Simulation summary

We ran r2SCAN on r2SCAN+rVV10 geometries on an F atom (bonded to Si, and to Hf of the surface) of intact adsorbed SiMe3F on non-crystalline HfO2 carrying 6.7 OH per nm² of surface (θ = 0.84 nm⁻²) (remark: one small patch, and a learned potential made the glass) and found that its F Bader charge (ground state) is -0.87 e, its Q_Bader of F (final state, incl. core-hole charge) is -0.07 e and its Bader electron gain ΔN of the adsorbate in response to core ionization (overestimates the transferred charge) is 0.09.